First-principles data

a free-standing (111) film of 4 cation layers cut from non-polar orthorhombic (Pbcn) ZrO2 (indexed on a 5.0 × 5.6 × 5.2 Å cell, bare) was studied in r²SCAN on r²SCAN+rVV10 geometries (remark: not checked against measurements; the Pbcn crystal isn't quite a minimum; it may have no barrier to the lower form; only metastable), where its surface energy γ (mean of both faces) equals 1.32 J/m², its E − E(bulk monoclinic P21/c) equals 623.9 meV per cation and its abs. face-to-face vacuum-level offset equals 0.00 eV. a free-standing HfO₂ slab (parent phase: non-polar orthorhombic Pbcn, orientation: (001), cation layers: 6) (indexed on a 4.9 × 5.7 × 5.2 Å cell, bare) was studied in LDA on r²SCAN+rVV10 geometries (remark: not checked against measurements), where its surface energy γ (mean of both faces) equals 1.87 J/m², its E − E(bulk monoclinic P21/c) equals 728.5 meV per cation, its relative energy of the parent bulk polymorph, referenced to bulk monoclinic P21/c equals 184.9 meV per cation and its abs. face-to-face vacuum-level offset equals 0.00 eV.